1. BaHgO2 (I4/mcm): r²SCAN magnetization M 0.00 μB per atom
2. Ba3Os5O15 (No. 127): PBEsol magnetization M 0.00 μB per atom
3. BaCa2MnPHF4 (No. 160): r²SCAN B0 64 GPa
4. CdBr2Cl3 (No. 2), NSP calculation: r²SCAN+rVV10 calculated energy band gap 1.65 eV
5. (10-10)-oriented Li2Ca2NdLuF12 surface (No. 143), alternate slab termination: r²SCAN surface formation energy 0.75 J/m²
6. Mo5Si2 (No. 2): r²SCAN theoretical density 8.73 g/cm3, decomposition energy ΔEd (compound minus competing phases) 61 meV atom⁻¹, E_coh 5.64 eV/atom, density of states at the Fermi level 0.46 per eV per atom
7. MnRhAuAl2 (I4mm): r²SCAN formation energy -0.61 eV/atom
8. NbPO5 (No. 15): r²SCAN calculated energy band gap 3.45 eV
9. (100)-oriented Sr3Sn2S7 surface (No. 55): r²SCAN+rVV10 surface formation energy 0.59 J/m²
10. Na4NbO5 (No. 15): r²SCAN formation energy -2.09 eV/atom
11. Na2CuO2 (No. 36): r²SCAN+U largest atomic magnetic moment 0.62 Bohr magnetons, magnetic polarization J 0.00 T, energetic preference for ferromagnetism over the lowest-lying alternative ordering -7 meV per magnetic atom
12. Ge2Se5 (No. 5): r²SCAN+rVV10 formation energy -0.24 eV/atom
13. t-ZrO2, NSP calculation: r²SCAN+rVV10 calculated energy band gap 4.59 eV [lab value: ZrO2 (tetragonal, P42/nmc): band gap 5.8 eV]
14. Mn2Sc2S5 (No. 4): r²SCAN+rVV10 theoretical density 3.50 g/cm3, decomposition energy ΔEd (compound minus competing phases) 62 meV atom⁻¹, E_coh 5.08 eV/atom
15. Er(OH)Se (Pnma): r²SCAN+rVV10 formation energy -2.22 eV/atom
16. MnIr (No. 123): PBEsol theoretical density 15.98 g/cm3, decomposition energy ΔEd (compound minus competing phases) -95 meV atom⁻¹, density of states at the Fermi level 0.39 per eV per atom
17. CsRbKAuPb3Sn (No. 7): r²SCAN+rVV10 shear modulus 9 GPa, modulus of elasticity 22 GPa
18. Ti8C4N3 (C2/m): r²SCAN formation energy -1.38 eV/atom
19. Ba3V4Ag3 (No. 12): r²SCAN theoretical density 5.74 g/cm3, decomposition energy ΔEd (compound minus competing phases) 61 meV atom⁻¹, E_coh 3.44 eV/atom, density of states at the Fermi level 0.83 per eV per atom
20. Co2TeBr2 (I-4m2): r²SCAN+rVV10 magnetization M 0.00 μB per atom
21. B3N3I2 (Cm): r²SCAN+rVV10 volume per atom 17.4 Å³/atom
22. LaTiSbS6 (No. 14): r²SCAN+rVV10 volume per atom 23.6 Å³/atom
23. Pd5Ag2Si3 (No. 2): r²SCAN decomposition energy ΔEd (compound minus competing phases) 34 meV atom⁻¹, density of states at the Fermi level 0.18 per eV per atom
24. NiPd (No. 166): r²SCAN magnetization M 0.58 μB per atom